[PBEsol on r²SCAN+rVV10 geometries] Bi/Na-substituted SrZrO3 in the perovskite structure (1 Sr-site Bi and 1 Sr-site Na per 8 f.u.), most favorable arrangement found, cell and ions relaxed, space group P1, referred to pseudo-cubic axes a ≤ b ≤ c (remark: not checked against measurements; functionals give different space groups): site-averaged aa component of the Na Born effective charge tensor = 1.27 e, ⟨Z*_bb⟩ of Na = 1.14 e, ⟨Z*_cc⟩ of Na = 1.17 e, site-averaged aa component of the Zr Born effective charge tensor = 5.97 e, ⟨Z*_bb⟩ of Zr = 5.86 e, ⟨Z*_cc⟩ of Zr = 5.82 e